Within r2SCAN meta-GGA, an O atom (bonded to 1 In and 2 Ga; to 2 In and 1 Ga without the defect; 2.84 Å from the defect) at interstitial H (charge -1; as H on metal; nearest metals In at 1.8 Å, Ga at 2.1 Å, Ga at 2.6 Å, Ga at 2.8 Å and Ga at 2.8 Å) in amorphous phase of InGaZnO$_4$ (3 K/ps quench) (remark: not checked against measurements; a learned potential made the glass; usually not the lowest form at this charge; includes a lasting rearrangement of the glass; without the cell's charged background, about 0.2 eV higher per unit of positive charge; with the core hole its sign may differ) is found to have an O 1s binding energy shift without final-state effects, relative to the O average in the defect-free film of -0.42 eV and an initial-state oxygen 1s core-electron binding energy minus that of the same atom without the defect of -0.11 eV. Within transition-state theory on HSE06-D3(BJ)//r2SCAN+rVV10, the reaction [C4H10O3P]* + Ru(tmm)(CO)3 → [C4H10O3P]Ru(tmm)(CO)2* + CO (Ru(tmm)(CO)3 = tricarbonyl(trimethylenemethane)ruthenium) at a full inhibitor layer of butylphosphonic acid (bound by BuPO3H2 + OH* → PC4H10O3* + H2O; 3.3 per nm²), less one molecule per cell, on amorphous HfO2 with 6.7 OH per nm² (1.19 nm² cell, gas at 10 Pa) (remark: not checked against measurements; an unconfirmed saddle; one patch of a glass that a learned potential made; the separated products may be too high; with estimated vibrations) is found to have a lg(r$_{net}$ / s⁻¹) per site, competing pathways excluded, T = 150 °C of -12.8, a lg(r$_{net}$ / s⁻¹) per site, competing pathways excluded, T = 250 °C of -10.5 and a lg(r$_{net}$ / s⁻¹) per site, competing pathways excluded, T = 350 °C of -8.8. Within ωB97M-V//r2SCAN+rVV10, methanesulfonic acid adsorbed on amorphous Al$_2$O$_3$ with 7.2 OH/nm² (surface cell area 1.11 nm²) (remark: not checked against measurements; one patch of a glass that a learned potential made; the slab has a lower form) is found to have a molecular ΔE$_{ads}$ (negative for binding) of -1.41 eV. The reaction O-[C6H15Si]* + HfCp(NMe2)3 → O-Hf(C5H5)(NMe2)2* + [C6H15Si]NMe2 (HfCp(NMe2)3 = (cyclopentadienyl)tris(dimethylamido)hafnium) at a full inhibitor layer of butyl(dimethylamino)dimethylsilane (bound by SiMe2(nBu)(NMe2) + H* → SiC6H15* + C2H7N; 2.1 per nm²), less one molecule per cell, on amorphous SiO2 with 4.1 OH per nm² (1.45 nm² cell, gas at 10 Pa) was studied in transition-state theory on rev-vdW-DF2//r2SCAN+rVV10 (remark: not checked against measurements; from a constrained structure, not a true saddle; one patch of a glass that a learned potential made; the slab has a lower form; with estimated vibrations), where its common logarithm of the forward reaction rate coefficient (per second, from the adsorbed state) at 250 °C equals -6.8. The (0001) intrinsic stacking fault with ...ABABCACA... stacking in hexagonal indium arsenide [P6$_3$mc] was studied in LDA on r2SCAN geometries, where its −eΔφ across the fault, going toward the cation face (φ = electrostatic potential) equals -0.011 eV. the removal of one hydrogen atom from an isolated GaHI molecule to leave GaI was studied in B2GP-PLYP-D3(BJ)//ωB97X-D3(BJ) (remark: not checked against measurements), where its BDE at 0 K equals 0.98 eV. Within ωB97M-V//PBE0-D3(BJ), gaseous [WH5]2 is found to have a spin multiplicity 2S+1 of the electronic ground state of 1. interstitial O in amorphous In-Ga oxide (In:Ga = 1:1) (at a site where it rests at charge 0 as a peroxide ion, with O bonded to In at 2.19 Å, In at 2.24 Å, Ga at 2.33 Å, and O bonded to Ga at 1.87 Å, In at 2.36 Å) was studied in HSE06 hybrid DFT (remark: a learned potential made the glass; not checked against measurements, and a related check on crystals missed; a single hole may be bound too weakly; one site in one model), where its (0/-) acceptor level below the conduction band equals 0.71 eV, its (-/2-) double acceptor level below the conduction band equals 0.91 eV, its (0/-) acceptor level above the valence band equals 1.80 eV and its (-/2-) double acceptor level above the valence band equals 1.59 eV. the reaction Pt(MeCp)(CH2)(CH3)2* → Pt(MeCp)(CH3)2* + CH2* on Si-terminated PtSi(011) (axes b < a < c) was studied in harmonic transition-state theory on RPBE//rev-vdW-DF2 (remark: the barrier may be far too high, as the path may not begin at the reactant's lowest pose), where its log10 of the forward rate constant in s⁻¹ at 200 °C equals 3.6, its log10 of the forward rate constant in s⁻¹ at 300 °C equals 5.4, its log10 of the forward rate constant in s⁻¹ at 400 °C equals 6.6 and its 300 °C reverse rate constant per site at unit coverages, log10(k/s⁻¹) equals 2.9. Within B3LYP-D4/C-PCM with no outer waters, the aqueous [AlCl(OH)(H2O)4]⁺ ion (octahedral, S = 0) is found to have a highest harmonic vibrational frequency of 3846 cm⁻¹. S_N in free-standing monolayer h-BN was studied in r2SCAN+rVV10 (remark: the conduction band edge is a weakly bound state; such values missed their lab check), where its (+/0) donor level below the conduction band equals 2.52 eV and its (0/-) acceptor level below the conduction band equals 0.90 eV. Within r2SCAN meta-GGA, Bi dissolved interstitially in low-k organosilicate glass (SiCOH) with two CH3 groups for every three Si (q = 0, mean over supercells) (remark: the glass is a bond-switching model) is found to have a Q$_{Bader}$(Bi) at the initial minimum of the migration path of 0.31 e, a net spin moment at the initial site of the migration path of 2 μB, a closest-atom distance from Bi at the starting site for migration of 2.60 Å and a lattice strain energy of the amorphous network before the migration jump of 2.27 eV. The iridium interstitial in beta-silicon nitride (net magnetization 1 μB (q = 0), 0 μB (q = -1)) was studied in HISS (remark: such values missed their lab check), where its emission FWHM at 0 K for electron capture in charge state 0 equals 0.48 eV. Within RPBE on rescaled rev-vdW-DF2 geometries, Ru in place of one Si atom in the top plane of the Co/Si-terminated CoSi2(110) surface (remark: the same calculation in rev-vdW-DF2 missed its lab check on pure metals; metastable, as a structure with a displaced host atom lies lower) is found to have a ΔE$_{sub}$ (Ru from Ru(s), Si to Si(s)) of 1.17 eV and a ΔE$_{seg}$ (this site minus the equivalent site at 3.8 Å depth) of 0.41 eV. A freestanding 1.88-nm-thick (0001)-oriented thin film of hexagonal tantalum nitride [P$\bar{6}$m2] (13 atomic layers thick, Ta-terminated top and bottom, current in the [11$\bar{2}$0] direction at 300 K) was studied in PBEsol on rescaled r2SCAN geometries (remark: not checked against measurements; functionals differ widely on its moments), where its ballistic conductance per unit width equals 8.82 G₀/nm, its Sharvin conductance per unit area equals 0.366 ×10¹⁵ S/m², its Sharvin conductance per unit area relative to the bulk value equals 7.89 and its σ/σ$_{bulk}$ (same constant τ) equals 7.28. V–O bond cleavage in VO(OH)$_2$-OVO(OH)$_2$ (a cluster model of V$_2$O$_5$) by HF$_2$⁻ in aqueous solution (3 additional explicit waters, etchant concentration 1 mol L⁻¹, via initial coordination of the entering ligand to the metal, not the lowest route located) was studied in PBE0-D3(BJ)/SMD//B3LYP-D4 (remark: this method missed its lab check; the metal has fewer neighbors than in many solids, so may react far more easily than its film; the metal may hold too few waters; ωB97M-V's barriers on metals are below measured ones; forms with a further bridge, which can be much lower, were left out), where its ΔG‡(25 °C, largest rise from reactants or any earlier minimum) equals 37.3 kJ/mol. Within r2SCAN+rVV10, RP-phase Sr$_4$Ti$_3$O$_{10}$ ((001) film clamped to the lattice of SrRuO3, space group I4/mmm, the ideal Ruddlesden-Popper cell's axes a ≤ b) (remark: not checked against measurements; functionals disagree on whether it's polar) is found to have an ionic polarization calculated from formal charges of 0.0 μC/cm². the fragmentation of gaseous Ni(OAc) into Ni⁻ and OAc upon electron attachment was studied in CCSD(T)//ωB97X-D3(BJ) (remark: not checked against measurements), where its thermochemical threshold at 0 K equals 3.10 eV. Within PBE0-D3(BJ), the gas-phase reaction AuCl(C2H4) → AuCl + C2H4 is found to have a length of the Au-C bond to the dissociating ligand before dissociation of 2.140 Å, a total bond order to the leaving ligand (Wiberg-Mayer analysis) of 0.83, a q$_{Bader}$(LG), reactant (LG = leaving group) of 0.16 e and a vertical electronic dissociation energy (unrelaxed fragments) of 230 kJ/mol. Interstitial Ta in diamond-cubic Ge [Fd-3m] was studied in G₀W₀@r2SCAN + r2SCAN relaxation energies (remark: an unsure finite-size correction; a lower state may be missing; spin-orbit coupling matters here, and is left out; less sure for a partly filled d or f shell; not converged with the cell's size; not checked against measurements), where its (+/0) donor level above the valence band equals 0.60 eV. the aqueous [SnF$_5$(OH)]²⁻ ion (oct., spin mult. 1) was studied in B3LYP-D4/C-PCM with no outer waters, where its oxygen–hydrogen bond length for the most positive hydrogen equals 0.970 Å, its ZPVE equals 55.9 kJ/mol and its CN of Sn equals 6. Al(CH3CH(CH2)CH3)3Cl adsorbed on Al/Ni-terminated NiAl(110) was studied in rev-vdW-DF2, where its q$_{Bader}$(ads) equals -0.84 e, its adsorption-induced work function change at a coverage of one adsorbate per 1.64 nm² equals -0.39 eV and its highest-frequency harmonic mode of the adsorbate equals 3008 cm⁻¹. Within r2SCAN on PBEsol geometries, a-Ir$_{65}$P$_{35}$ (generated by melt quenching) (remark: a learned potential made the glass) is found to have an electronic density of states at the Fermi energy of 0.53 states/(eV atom). Within DFT (PBEsol), scandium at the carbon position in 3C-silicon carbide (+1 charge state, Sc relaxes to an interstitial-like position next to the vacated site) (remark: from a small supercell, whose images affect the defect strongly) is found to have an on-site force constant of Sc along the softest direction of 23.1 eV/Å², an on-site IFC of Sc (intermediate axis) of 30.5 eV/Å² and a maximum principal value of the onsite force-constant tensor Φ$_{ii}$ of the scandium atom of 30.5 eV/Å². Within scalar-relativistic Hartree-Fock, a two-atom system of uncharged K and Sr in free space (lowest-lying state found, classical elastic scattering, repulsive part of the interaction, vs. relative kinetic energy) (remark: not checked against measurements) is found to have a transport cross-section σ$_{tr}$ at E = 100 eV of 4.72 Å², a transport cross-section σ$_{tr}$ at E = 300 eV of 2.63 Å², a transport cross-section σ$_{tr}$ at E = 1000 eV of 1.25 Å² and a transport cross-section σ$_{tr}$ at E = 3000 eV of 0.593 Å². Within LAK on r2SCAN geometries, an O atom (bonded to 1 In and 2 Zn at 1.90 to 2.09 Å) in In-Ga-Zn oxide (amorphous, 2:1:3 metal atomic ratio) (undefected host, quenched structure no. 2) (remark: such values missed their lab check; a learned potential made the glass) is found to have a NQCC C_Q for ¹⁷O of 2.89 MHz. Within rev-vdW-DF2, Al(C$_2$H$_5$)$_3$F_ads → Al(C$_2$H$_5$)$_3$_ads + F_ads on aluminum-terminated RuAl(100) (remark: this method puts whole depositions too far uphill) is found to have an energy change of the surface reaction, each species adsorbed on its own of 0.06 eV. Within DFT (PBEsol), beryllium at the indium position in bixbyite indium oxide (In site with C2 symmetry, charge state -1, Be relaxed off-site) is found to have a Be–O distance (4th nearest O among the neighbors of Be and of its original site) of 2.86 Å, a Be–O stretching force constant for the 4th nearest O among the neighbors of Be and of its initial site of -1.1 eV/Å², a Be–O distance (5th nearest O among the neighbors of Be and of its original site) of 2.92 Å, a Be–O stretching force constant for the 5th nearest O among the neighbors of Be and of its initial site of -1.0 eV/Å², a Be–O distance (6th nearest O among the neighbors of Be and of its original site) of 3.12 Å and a Be–O stretching force constant for the 6th nearest O among the neighbors of Be and of its initial site of -1.0 eV/Å². an adsorbed P atom on the Al(111) surface (2.0 P/nm², most stable site) was studied in rev-vdW-DF2 (remark: this method missed its lab check on pure metals), where its binding energy of P to the surface with respect to gaseous PH$_3$ minus 3/2 H$_2$ (negative when exothermic) equals -1.01 eV. Mo(CO)6/Si(100)-(2×1)-Cl (one Cl bonded to each dimer atom) (molecular adsorption, coverage 0.85 nm⁻²) was studied in HSE06-D3//r2SCAN+rVV10 (remark: not checked against measurements), where its adsorption energy, negative when adsorption is favourable equals -0.38 eV. the reaction RhF6(g) + 3 H2O(g) → Rh(s) + 3/2 O2(g) + 6 HF(g) was studied in ωB97M(2) with measured sublimation enthalpies (remark: the same calculation in ωB97M-V missed its lab check), where its Δ$_r$H(298 K) equals -2.36 eV. Within HSE06 on r2SCAN+rVV10 geometries, zinc blende GaN with Mg on 4.17% of the cation sites and Ti on 4.17% of the cation sites (stress-free, one quasi-random Ga44Mg2Ti2N48 cell) (remark: not checked against measurements) is found to have a valence band top measured from that of the wurtzite phase, using anion alignment of 0.23 eV and a CBM relative to wurtzite CBM (aligned at the anions) of -0.19 eV.